LDA+U gives Lu2VAsO8 (space group No. 119) an elastic constant C44 of 60.74 GPa, a highest zone-centre vibration of the computed cell of 922.8 cm⁻¹, a Poisson's ratio (Hill average) of 0.326, a longitudinal speed of sound in a polycrystal of 6.003 km/s, a transverse speed of sound in a polycrystal of 3.051 km/s and an elastic Debye temperature of 442.2 K.
PET-OMat-S+D3(BJ) (machine-learned potential) gives Te4AsP3I4 (space group No. 156) an elastic constant C44 of 10.00 GPa, a highest zone-centre vibration of the computed cell of 303.1 cm⁻¹, an energy of mixing from TeAsI and TePI in the P3m1 structure of 0.28 meV/atom and a Poisson's ratio (Hill average) of 0.274.
GFN1-xTB (tight binding) predicts that Nb7V (space group No. 139) has an elastic constant C44 of 56.36 GPa, a Poisson's ratio (Hill average) of 0.347, a longitudinal speed of sound in a polycrystal of 4.644 km/s, a transverse speed of sound in a polycrystal of 2.246 km/s and an elastic Debye temperature of 288.7 K.
PET-OMAD-S (machine-learned potential) gives CdZn2SSe2 (space group No. 119) an elastic constant C44 of 32.21 GPa, a Poisson's ratio (Hill average) of 0.328, a longitudinal speed of sound in a polycrystal of 4.261 km/s, a transverse speed of sound in a polycrystal of 2.154 km/s and an elastic Debye temperature of 252.8 K.
PET-OMat-S (machine-learned potential) predicts that KCoS2 (space group No. 160) has an elastic constant C44 of 29.60 GPa, a Poisson's ratio (Hill average) of 0.261, a longitudinal speed of sound in a polycrystal of 5.508 km/s, a transverse speed of sound in a polycrystal of 3.134 km/s and an elastic Debye temperature of 390.8 K.
EAM (force field) predicts that Ni2PtCo (space group No. 123) has an elastic constant C44 of 96.61 GPa, a Poisson's ratio (Hill average) of 0.359, a longitudinal speed of sound in a polycrystal of 4.655 km/s, a transverse speed of sound in a polycrystal of 2.184 km/s and an elastic Debye temperature of 323.5 K.
PET-MAD-S 1.6 (machine-learned potential) predicts that KRhSSe (space group R3m) has an elastic constant C44 of 30.07 GPa, a Poisson's ratio (Hill average) of 0.272, a longitudinal speed of sound in a polycrystal of 4.663 km/s, a transverse speed of sound in a polycrystal of 2.610 km/s and an elastic Debye temperature of 310.9 K.
PET-OMat-S (machine-learned potential) gives AgPtNiZn (space group I-4m2) an elastic constant C44 of 55.75 GPa and a Poisson's ratio (Hill average) of 0.392.
PET-OMat-S (machine-learned potential) predicts that TiMoPt6 (space group No. 123) has an elastic constant C44 of 118.8 GPa, a Poisson's ratio (Hill average) of 0.318, a longitudinal speed of sound in a polycrystal of 4.531 km/s, a transverse speed of sound in a polycrystal of 2.341 km/s and an elastic Debye temperature of 313.0 K.
PET-MAD-S 1.6 (machine-learned potential) gives SrGeCl (space group No. 166) an elastic constant C44 of 12.60 GPa, a Poisson's ratio (Hill average) of 0.244, a longitudinal speed of sound in a polycrystal of 3.237 km/s, a transverse speed of sound in a polycrystal of 1.885 km/s and an elastic Debye temperature of 204.1 K.
PET-OMat-S (machine-learned potential) gives Mn2FePt9 (space group No. 164) an elastic constant C44 of 65.53 GPa, a Poisson's ratio (Hill average) of 0.328, a longitudinal speed of sound in a polycrystal of 4.106 km/s, a transverse speed of sound in a polycrystal of 2.076 km/s and an elastic Debye temperature of 280.6 K.
SevenNet-l3i5 (machine-learned potential) gives Hf3AgCu2 (space group P4/mmm) an elastic constant C44 of 46.80 GPa and a Poisson's ratio (Hill average) of 0.393.
HSE06 gives BaPt3 (space group No. 166) an elastic constant C44 of 2.42 GPa and a Poisson's ratio (Hill average) of 0.326.
LDA predicts that VCr (space group Pm-3m) has an elastic constant C44 of 36.65 GPa and a Poisson's ratio (Hill average) of 0.383.
PET-OMat-S+D3(BJ) (machine-learned potential) gives Ga2Al2BAs5 (space group No. 160) an elastic constant C44 of 37.79 GPa, a Poisson's ratio (Hill average) of 0.266, a Vickers hardness (empirical estimate) of 6.527 GPa, a longitudinal speed of sound in a polycrystal of 5.439 km/s, a transverse speed of sound in a polycrystal of 3.073 km/s and an elastic Debye temperature of 368.8 K.
PET-OMAD-S (machine-learned potential) gives SrCaAu2P2 (space group No. 164) an elastic constant C44 of 33.32 GPa, a Poisson's ratio (Hill average) of 0.262, a longitudinal speed of sound in a polycrystal of 4.040 km/s, a transverse speed of sound in a polycrystal of 2.295 km/s and an elastic Debye temperature of 274.0 K.
PET-OMat-S (machine-learned potential) predicts that CaZrSb (space group P4/nmm) has an elastic constant C44 of 32.74 GPa, a Poisson's ratio (Hill average) of 0.266, a longitudinal speed of sound in a polycrystal of 4.385 km/s, a transverse speed of sound in a polycrystal of 2.477 km/s and an elastic Debye temperature of 273.6 K.
PET-OMat-S (machine-learned potential) gives Mg2NiAl3 (space group No. 194) an elastic constant C44 of 44.96 GPa, a Poisson's ratio (Hill average) of 0.280, a longitudinal speed of sound in a polycrystal of 6.492 km/s, a transverse speed of sound in a polycrystal of 3.591 km/s and an elastic Debye temperature of 468.6 K.
SevenNet-l3i5 (machine-learned potential) gives CsIrTe2 (space group No. 164) an elastic constant C44 of 14.04 GPa, a Poisson's ratio (Hill average) of 0.306, a longitudinal speed of sound in a polycrystal of 2.946 km/s, a transverse speed of sound in a polycrystal of 1.557 km/s and an elastic Debye temperature of 163.0 K.
PBEsol gives ZrAgSn (space group No. 216) an elastic constant C44 of 41.77 GPa, a Drude plasma energy (mean over directions) of 4.048 eV, a resistivity times mean free path, ρλ (mean over directions) of 14.16 10⁻¹⁶ Ω m², a Poisson's ratio (Hill average) of 0.359, a longitudinal speed of sound in a polycrystal of 4.346 km/s and a transverse speed of sound in a polycrystal of 2.040 km/s.
SevenNet-0 (machine-learned potential) gives MgLaPdAg (space group No. 160) an elastic constant C44 of 19.83 GPa, a Poisson's ratio (Hill average) of 0.379, a longitudinal speed of sound in a polycrystal of 3.515 km/s, a transverse speed of sound in a polycrystal of 1.550 km/s and an elastic Debye temperature of 182.9 K.
PET-OMAD-S (machine-learned potential) gives CsNaSe (space group P-6m2) an elastic constant C44 of 6.89 GPa, a Poisson's ratio (Hill average) of 0.258, a longitudinal speed of sound in a polycrystal of 2.912 km/s, a transverse speed of sound in a polycrystal of 1.663 km/s and an elastic Debye temperature of 168.5 K.
PET-OMat-S (machine-learned potential) predicts that TiTa3Nb2N6 (space group No. 155) has an elastic constant C44 of 157.5 GPa, a Poisson's ratio (Hill average) of 0.279, a longitudinal speed of sound in a polycrystal of 6.975 km/s, a transverse speed of sound in a polycrystal of 3.865 km/s and an elastic Debye temperature of 582.8 K.
MACE-MPA-0 (machine-learned potential) predicts that TaTiSi2C4 (space group P3m1) has an elastic constant C44 of 57.98 GPa, a Poisson's ratio (Hill average) of 0.301, a longitudinal speed of sound in a polycrystal of 6.957 km/s, a transverse speed of sound in a polycrystal of 3.710 km/s and an elastic Debye temperature of 536.9 K.
PET-OMAD-S (machine-learned potential) predicts that Ca2AgY (space group No. 99) has an elastic constant C44 of 19.30 GPa, a Poisson's ratio (Hill average) of 0.265, a longitudinal speed of sound in a polycrystal of 3.750 km/s, a transverse speed of sound in a polycrystal of 2.121 km/s and an elastic Debye temperature of 224.3 K.
SevenNet-l3i5 (machine-learned potential) gives CsKPtH2 (space group No. 160) an elastic constant C44 of 4.65 GPa, a Poisson's ratio (Hill average) of 0.347, a longitudinal speed of sound in a polycrystal of 2.243 km/s, a transverse speed of sound in a polycrystal of 1.087 km/s and an elastic Debye temperature of 116.5 K.
PET-OMAD-S (machine-learned potential) predicts that HfNb2Mo5 (space group I4/mmm) has an elastic constant C44 of 43.28 GPa, a Poisson's ratio (Hill average) of 0.368, a longitudinal speed of sound in a polycrystal of 5.108 km/s, a transverse speed of sound in a polycrystal of 2.332 km/s and an elastic Debye temperature of 308.5 K.
PET-OMat-S (machine-learned potential) predicts that Mg4PdAl (space group I422) has an elastic constant C44 of 29.55 GPa and a Poisson's ratio (Hill average) of 0.355.
SevenNet-l3i5 (machine-learned potential) predicts that SnTl2Se2O8 (space group No. 166) has an elastic constant C44 of 3.91 GPa, a Poisson's ratio (Hill average) of 0.423, a longitudinal speed of sound in a polycrystal of 1.915 km/s, a transverse speed of sound in a polycrystal of 0.699 km/s and an elastic Debye temperature of 90.50 K.
MACE-MPA-0 (machine-learned potential) gives LaSc2NS2 (space group No. 164) an elastic constant C44 of 75.77 GPa, a Poisson's ratio (Hill average) of 0.244, a longitudinal speed of sound in a polycrystal of 6.059 km/s, a transverse speed of sound in a polycrystal of 3.527 km/s and an elastic Debye temperature of 447.3 K.
PBEsol predicts that LuAl (space group Pm-3m) has an elastic constant C44 of 80.20 GPa and a Poisson's ratio (Hill average) of 0.270.
PET-MAD-S 1.6 (machine-learned potential) predicts that CaLa2Zn (space group No. 99) has an elastic constant C44 of 20.12 GPa, a Poisson's ratio (Hill average) of 0.273, a longitudinal speed of sound in a polycrystal of 2.919 km/s, a transverse speed of sound in a polycrystal of 1.631 km/s and an elastic Debye temperature of 170.7 K.